1. interface of GaAs with Al0.875Ga0.125As, pseudomorphic on GaAs(110): HSE06+SOC CBM of the second layer relative to the first layer 0.152 eV, VBM of the first layer relative to the second layer 0.504 eV, calculated Eg(first layer) 1.304 eV, calculated Eg(second layer) 1.961 eV
2. LaFeO3(100) on top of MgAl2O4(110): r2SCAN+rVV10 with HSE06 band edges VBM of the film relative to the substrate 0.99 eV, CBM of the film relative to the substrate -2.63 eV
3. BaMoO3(100) on top of SiC(110) [F-43m]: r2SCAN+rVV10 with HSE06 band edges (remark: this method failed a lab check: a barrier's change between two metals on one substrate) Schottky barrier height for electrons 0.97 eV, Schottky barrier height for holes 1.25 eV
4. Cu2CdGeTe4(001) on top of AgInS2(101): r2SCAN+rVV10 with HSE06 band edges VBM of the film relative to the substrate 0.84 eV, CBM of the film relative to the substrate -0.09 eV
5. WSSe on PtSe2: r2SCAN+rVV10 with HSE06 band edges CBM of the top layer relative to the bottom layer 0.725 eV
6. amorphous ZrO2 with a crystalline Ag3Cu metal gate, with 4.5 O/nm² at the interface: r²SCAN (remark: a learned potential made the glass; this method failed its lab check) effective workfunction Φ_eff 5.767 eV
7. amorphous Hf0.7Ta0.3O2.15 on Si3Ge: dielectric-dependent PBE0 (remark: a learned potential made the glass; this method failed its lab check) calculated energy gap of the insulator 5.759 eV
8. Ag(001) in contact with corundum-structured Ga2O3(11−20): r2SCAN+rVV10 interlayer distance at the interface 1.93 Å
9. HoMg(110) on top of CoSi(110): r2SCAN+rVV10 separation work 3.09 J/m^2, minimum atom–atom distance between film and substrate 2.61 Å, V_CPD -1.33 eV
10. Fm-3m LaSe(100) on Fm-3m ZrO2(111): r2SCAN+rVV10 (remark: this method failed a lab check: work of separation) separation work 0.80 J/m^2
11. Ti2AlN(0001) on top of Dy2O2Te(103): r2SCAN+rVV10 minimum atom–atom distance between film and substrate 2.11 Å, interface dipole potential step ΔV 2.00 eV
12. Ta2AlC(0001) on top of Ag2BaSnS4(010): r2SCAN+rVV10 with HSE06 band edges (remark: this method failed a lab check: a barrier's change between two metals on one substrate) Schottky barrier height for electrons 0.98 eV, Schottky barrier height for holes 0.34 eV
13. I-42d CuGaTe2(110) on I-42d CdSnAs2(110): r2SCAN+rVV10 (remark: not checked against measurements) VBM of the film relative to the substrate 0.43 eV, CBM of the film relative to the substrate 1.04 eV
14. Fm-3m ZrN(100) on I41/amd Mg2NF(001): r2SCAN+rVV10 with HSE06 band edges (remark: this method failed a lab check: a barrier's change between two metals on one substrate) Schottky barrier height for electrons 0.58 eV, Schottky barrier height for holes 3.10 eV
15. amorphous Al2O3 with a crystalline Ta3NbC4 metal gate, with 7 O/nm² at the interface: r2SCAN with HSE06 band edges (remark: a learned potential made the glass; doubtful) Schottky barrier height for holes 3.783 eV
16. Nb6C5 on O-terminated diamond(110): r2SCAN with HSE06 band edges (remark: this method failed its lab check) Schottky barrier height for electrons 3.60 eV, Schottky barrier height for holes 1.70 eV